Task: estimate the HSE06 result for Nb2MnTe4 [C2/m] (spins up-up-down).
Answer: largest local magnetic moment (spin contribution) 4.261 μ_B and relative total energy (ferromagnetic start = 0) -3.177 meV per Mn atom

Task: estimate the WC result for monoclinic BiMn2Na3O6 [C2, no. 5] (biaxial ε∥ = +2.25%, (001) plane).
Answer: largest local magnetic moment (spin contribution) 3.495 μ_B